Simulation summary

We ran r²SCAN with half a core hole on the O atom (of those within 4 Å) whose 1s level changes most at an O vacancy (charge 0) in a-InGaZnO4 (low density, 5.53 g/cc) (remark: such values missed their lab check; a learned potential made the glass; some sites may ionize in a larger cell; some sites include a lasting rearrangement of the glass) and found that its center of gravity of the O K-edge absorption from 528 to 548 eV (mean of 16 sites, 1 eV broadening, energy scale calibrated to the measured ZnO peak) is 538.85 eV, its O K-edge NEXAFS centroid position over 528–548 eV, lowest among 16 sites, after broadening by 1 eV and aligning to the peak measured for ZnO is 538.36 eV, its normalized first moment of the O K-edge XAS over 528–548 eV (1 eV broadening, energy axis aligned to the experimental ZnO peak, highest of 16 sites) is 539.46 eV, its 1σ spread of the O K-edge absorption centroid over 16 sites is 0.30 eV, its O K-edge XAS centroid (528–548 eV, 1 eV broadening, calibrated to the measured ZnO peak), averaged over the 3 sites bonded to 2 Ga and 1 Zn is 539.12 eV and its intensity-weighted mean energy of O K-edge absorption in the 528–548 eV range, averaged over the 5 sites where the absorber bonds to 1 In, 1 Ga and 1 Zn, with spectra broadened by 1 eV and calibrated to the measured peak of ZnO is 538.87 eV.